orthorhombic ordered PdGe0.5Si0.5 [Pmc21], uniaxial strain ∥ [001]: -2% by PBEsol -> volume per atom 15.1 Å^3/atom
orthorhombic VMo3Ge4Si4 [Imm2], +2.4% biaxial strain in (001), no Poisson relaxation by LDA -> N(E) within ~0.4 eV of E_F 0.321 states/eV per atom